At the r2SCAN meta-GGA level, Na2Cr3Te2Se4 (C2/m) shows an electron occupation of the 3d subshell per chromium atom of 4.8, a DOS-weighted average of E − EF over occupied Cr 3d states of -1.95 eV, an electron occupation of the 5s subshell per tellurium atom of 1.8, a DOS-weighted average of E − EF over occupied Te 5s states of -10.68 eV, an electron occupation of the 5p subshell per tellurium atom of 4.5 and a DOS-weighted average of E − EF over occupied Te 5p states of -2.10 eV.
According to r2SCAN meta-GGA, CePt₂Si₂ (P4/nmm) has a nearest-neighbour bond length d(Pt–Si) of 2.43 Å and a nearest-neighbour bond length d(Ce–Si) of 3.20 Å.
According to r2SCAN meta-GGA, La2ScPd4Si3 (P-4m2) has an average La Bader charge of 1.55 e, an average Sc Bader charge of 1.48 e, an average Pd Bader charge of -1.06 e and an average Si Bader charge of -0.11 e.
According to r²SCAN+U, Ni₂Mn₃V(PO₄)₆ (P1) has a magnetization M of 0.06 μ_B/atom.